compound & space group & method & cell volume per atom [A^3/atom] \\
\hline
TaNbAl6 & P4/mmm & DFT-r2SCAN & 17 \\